{"formula": "Li₂HfN₂", "sg": "P3̄m1", "xc": "r2SCAN shifted to the HSE06 gap", "optical absorption edge at 1 μm⁻¹ (direct transitions only) [eV]": 3.86, "theoretical blueshift of the absorption onset from the bandgap [eV]": 0.93, "optical absorption edge at 10 μm⁻¹ (direct transitions only) [eV]": 3.94, "direct-transition absorption coefficient α(589 nm) [per μm]": 0.00, "ideal solar cell efficiency η (thickness L = 0.5 μm, direct absorption) [%]": 0.1}
{"formula": "Tl3Mg2MnCl9", "sg": "P-3m1", "xc": "r2SCAN+U+rVV10 shifted to the HSE06 gap", "optical absorption edge at 1 μm⁻¹ (direct transitions only) [eV]": 5.48, "theoretical blueshift of the absorption onset from the bandgap [eV]": 0.55, "optical absorption edge at 10 μm⁻¹ (direct transitions only) [eV]": 5.92, "direct-transition absorption coefficient α(589 nm) [per μm]": 0.00, "ideal solar cell efficiency η (thickness L = 0.5 μm, direct absorption) [%]": 0.0}
{"formula": "MgN₂Cl₂", "sg": "C2/m", "xc": "r2SCAN+rVV10 shifted to the HSE06 gap", "optical absorption edge at 1 μm⁻¹ (direct transitions only) [eV]": 7.33, "theoretical blueshift of the absorption onset from the bandgap [eV]": 0.03, "optical absorption edge at 10 μm⁻¹ (direct transitions only) [eV]": 7.55, "direct-transition absorption coefficient α(589 nm) [per μm]": 0.00, "ideal solar cell efficiency η (thickness L = 0.5 μm, direct absorption) [%]": 0.0}
{"formula": "VO(SO₄)·6H₂O", "sg": "P1̄", "xc": "r2SCAN+U+rVV10 shifted to the HSE06 gap", "optical absorption edge at 1 μm⁻¹ (direct transitions only) [eV]": 5.90, "theoretical blueshift of the absorption onset from the bandgap [eV]": 1.40, "optical absorption edge at 10 μm⁻¹ (direct transitions only) [eV]": 6.69, "direct-transition absorption coefficient α(589 nm) [per μm]": 0.00, "ideal solar cell efficiency η (thickness L = 0.5 μm, direct absorption) [%]": 0.0}
{"formula": "C₁₅H₁₀AgN₅O₄", "sg": "P2₁", "xc": "r2SCAN+rVV10 shifted to the HSE06 gap", "optical absorption edge at 1 μm⁻¹ (direct transitions only) [eV]": 3.47, "theoretical blueshift of the absorption onset from the bandgap [eV]": 0.12, "optical absorption edge at 10 μm⁻¹ (direct transitions only) [eV]": 3.80, "direct-transition absorption coefficient α(589 nm) [per μm]": 0.00, "ideal solar cell efficiency η (thickness L = 0.5 μm, direct absorption) [%]": 1.3}
{"formula": "K₂LaSmS₄", "sg": "P2/m", "xc": "r2SCAN+rVV10 shifted to the HSE06 gap", "remark": "4f levels left out", "optical absorption edge at 1 μm⁻¹ (direct transitions only) [eV]": 3.61, "theoretical blueshift of the absorption onset from the bandgap [eV]": 0.33, "optical absorption edge at 10 μm⁻¹ (direct transitions only) [eV]": 3.80, "direct-transition absorption coefficient α(589 nm) [per μm]": 0.00, "ideal solar cell efficiency η (thickness L = 0.5 μm, direct absorption) [%]": 0.9}
{"formula": "C12H10N2O", "sg": "Pc", "xc": "r2SCAN+rVV10 shifted to the HSE06 gap", "optical absorption edge at 1 μm⁻¹ (direct transitions only) [eV]": 3.57, "theoretical blueshift of the absorption onset from the bandgap [eV]": 0.01, "optical absorption edge at 10 μm⁻¹ (direct transitions only) [eV]": 3.74, "direct-transition absorption coefficient α(589 nm) [per μm]": 0.00, "ideal solar cell efficiency η (thickness L = 0.5 μm, direct absorption) [%]": 1.0}
{"formula": "C8H6BrN3O2", "sg": "P-1", "xc": "r2SCAN+rVV10 shifted to the HSE06 gap", "optical absorption edge at 1 μm⁻¹ (direct transitions only) [eV]": 3.98, "theoretical blueshift of the absorption onset from the bandgap [eV]": 0.22, "optical absorption edge at 10 μm⁻¹ (direct transitions only) [eV]": 4.15, "direct-transition absorption coefficient α(589 nm) [per μm]": 0.00, "ideal solar cell efficiency η (thickness L = 0.5 μm, direct absorption) [%]": 0.0}
{"formula": "ScO₂ (scandium dioxide)", "sg": "C2/m", "xc": "r2SCAN shifted to the HSE06 gap", "optical absorption edge at 1 μm⁻¹ (direct transitions only) [eV]": 5.49, "theoretical blueshift of the absorption onset from the bandgap [eV]": 0.18, "optical absorption edge at 10 μm⁻¹ (direct transitions only) [eV]": 6.00, "direct-transition absorption coefficient α(589 nm) [per μm]": 0.00, "ideal solar cell efficiency η (thickness L = 0.5 μm, direct absorption) [%]": 0.0}
{"formula": "C4H16In2N2S7Sb2", "sg": "C2/c", "xc": "r2SCAN+rVV10 shifted to the HSE06 gap", "optical absorption edge at 1 μm⁻¹ (direct transitions only) [eV]": 3.75, "theoretical blueshift of the absorption onset from the bandgap [eV]": 0.09, "optical absorption edge at 10 μm⁻¹ (direct transitions only) [eV]": 4.01, "direct-transition absorption coefficient α(589 nm) [per μm]": 0.00, "ideal solar cell efficiency η (thickness L = 0.5 μm, direct absorption) [%]": 0.4}
{"formula": "CsSm(SeO₃)₂", "sg": "C2/c", "xc": "r2SCAN shifted to the HSE06 gap", "remark": "4f levels left out", "optical absorption edge at 1 μm⁻¹ (direct transitions only) [eV]": 5.57, "theoretical blueshift of the absorption onset from the bandgap [eV]": 0.12, "optical absorption edge at 10 μm⁻¹ (direct transitions only) [eV]": 5.63, "direct-transition absorption coefficient α(589 nm) [per μm]": 0.00, "ideal solar cell efficiency η (thickness L = 0.5 μm, direct absorption) [%]": 0.0}
{"formula": "Ca2AgF6", "sg": "P-1", "xc": "r2SCAN shifted to the HSE06 gap", "optical absorption edge at 1 μm⁻¹ (direct transitions only) [eV]": 3.05, "theoretical blueshift of the absorption onset from the bandgap [eV]": 0.17, "optical absorption edge at 10 μm⁻¹ (direct transitions only) [eV]": 4.72, "direct-transition absorption coefficient α(589 nm) [per μm]": 0.00, "ideal solar cell efficiency η (thickness L = 0.5 μm, direct absorption) [%]": 3.0}